Computed values

CdTe was studied in r2SCAN meta-GGA, where its heat of formation equals -0.57 eV atom⁻¹. Measurements on it find a formation enthalpy of -92.5 kJ/mol, or -0.479 eV/atom (single crystal, 298 K).

β-MnS in F-43m was studied in B3LYP, where its heat of formation equals -1.30 eV atom⁻¹. As measured, MnS (F-43m) has a formation enthalpy of -47.6 kcal/mol (β, sphalerite, 298 K).

Within revPBE, chalcopyrite AgGaSe₂ is found to have a heat of formation of -0.44 eV atom⁻¹. Measurements on it find a formation enthalpy of -239.4 kJ/mol (298 K, EMF).

B1 HfN was studied in HSE06, corrected for spin-orbit coupling, where its heat of formation equals -1.75 eV atom⁻¹. When it is measured, the formation enthalpy is -88.2 kcal/mol (B1, 298 K).